First-principles data

compound & symmetry & method & enthalpy of formation [eV atom⁻¹] & experiment \\
\hline
BaBi$_{3}$O$_{4}$SeI & Pm & r2SCAN & -1.50 & - \\
BeI$_{2}$ & Ibam & HSE06+D3 & -0.60 & BeI2 (phase not stated): formation enthalpy -192.5 kJ/mol, or -0.665 eV/atom (298.15 K) \\
P$_{2}$O$_{5}$ & C2/c & r2SCAN & -2.05 & P4O10 (hexagonal, R3c): formation enthalpy -702.7 kcal/mol (298 K) \\
FeTi$_{2}$SbO$_{8}$ & C2/m & r2SCAN+U & -2.49 & - \\
Sc2SnS4 & Pnma & r2SCAN & -1.67 & - \\
BaSrBiAlO$_{6}$ & I$\bar{4}$ & r2SCAN & -2.45 & - \\
NaMg5B10C2 & Amm2 & r2SCAN & -0.12 & - \\
B$_{2}$OS$_{2}$ & P$\bar{3}$m1 & r2SCAN+D4 & -1.15 & - \\
MnSiB & I4mm & r2SCAN & -0.09 & - \\
HfTaN & P3m1 & r2SCAN & -1.20 & - \\
Ti$_{5}$N$_{6}$ & C2/m & r2SCAN & -1.79 & - \\
Sm$_{4}$Al$_{2}$O$_{9}$ & P2$_{1}$/c & r2SCAN & -3.63 & - \\
YHfN$_{2}$ & R$\bar{3}$m & r2SCAN & -1.98 & - \\
Li$_{2}$CuSb & Cmcm & r2SCAN & -0.46 & - \\
SrFeO4 & I41/a & r2SCAN & -1.84 & - \\
Ca$_{3}$Al$_{2}$Ge$_{2}$ & Immm & r2SCAN & -0.61 & - \\